r2SCAN run on Mg4TiN4 in P-1, No. 2 finished: polaron mass for holes = 7.8 m₀
r2SCAN run on La3MgAlS7 in P6_3, No. 173 finished: polaron mass for holes = 1.8 m₀
r²SCAN+rVV10 and r²SCAN run on HgCd2SeS2 in Cmc2_1, No. 36 finished: polaron mass for holes = 1.2 m₀
r2SCAN run on Li3Ba2TaN4 in C2/c finished: polaron mass for holes = 7.9 m₀
r2SCAN run on Zr2RuPdSb2 in I-42d, No. 122 finished: polaron mass for holes = 0.70 m₀
r²SCAN+rVV10 and r²SCAN run on kermesite (Sb2OS2) finished: polaron mass for holes = 2.5 m₀
r2SCAN run on chalcopyrite ZnGeP2 finished: polaron mass for holes = 0.39 m₀
r²SCAN+rVV10 and r²SCAN run on Cd4BeSe5 in I-4, No. 82 finished: polaron mass for holes = 0.93 m₀